First-principles data

Li2PdSb in F-43m was studied in GGA-PBE, where its mean atomic volume equals 16.6 A^3/atom.

Within RPBE, ordered CrP$_{0.5}$As$_{0.5}$ in P-6m2, hexagonal is found to have a mean density of states in a window of roughly ±0.2 eV centred on E$_{F}$ of 0.592 states/eV per atom, a mean carrier speed at the Fermi energy of 4.008 10⁵ m/s, a spin polarization near the Fermi level of 26.03 % and a largest single-site spin moment (m$_{max}$) of 2.533 Bohr magnetons.

Within GGA-PBE, ZnGeO$_{2}$ in Cmc2$_{1}$, orthorhombic (lattice parameters set to SnGeO$_{2}$ values) is found to have a m$_{e}$* of 0.74 m0.

Within r²SCAN, SnPb$_{3}$ in P-4m2, tetragonal is found to have an E$_{f}$ of 0.15 eV/atom.